First-principles data

crystal  space group  measured  method  remark  formation energy from the elements [eV/atom]
Na2 Ni1 Pd2 Se4  Fmmm  -  WC  doubtful: it includes the strain energy of another functional's geometry  -0.5
InAl4NAs4  R3m  -  DFT-PBEsol  -  -0.3
α-NiS  P63/mmc  formation enthalpy = -92.8 kJ/mol, or -0.481 eV/atom (NiAs type, 298 K)  DFT (LDA)  -  -0.5
ScRh2Cu  P4/mmm  -  BEEF-vdW  -  -0.5
Cu2 Se2 Si1 Te2 Zn1  C2  -  mBEEF  doubtful: it includes the strain energy of another functional's geometry  -0.3
Pt2 Sc1 Y1  P4/mmm  -  RPA@r2SCAN  -  -1.2
TiRuAl2  F-43m  -  PET-MAD-S 1.6 (machine-learned potential)  -  -0.6
Sr3Ag2Cd2P4  P-3m1  -  DFT-PBEsol  -  -0.7
Ag1 F1 Li2 O4 S1  P-42m  -  DFT-PBEsol  -  -1.7
Si4Ge2SnC  Cm  -  revTPSS  doubtful: it includes the strain energy of another functional's geometry  0.4
Ni1 O2 Pd1  I4122  -  r2SCAN+rVV10  doubtful: it includes the strain energy of another functional's geometry  -0.9
As1 Cu1 N2  I-42d  -  PET-OMAD-S (machine-learned potential)  -  0.4
S1 Se2 Te1 Zn4  P4/mmm  -  DFT-r2SCAN  -  -0.5
In2GeSb2Te7  P-3m1  -  DFT-r2SCAN  doubtful: it includes the strain energy of another functional's geometry  -0.2
C1 Hf3 N3 Ti1  Pmm2  -  PET-OMAD-S (machine-learned potential)  -  -1.7
Ag2Ga2SeTe3  C2  -  PET-OMAD-S (machine-learned potential)  -  -0.3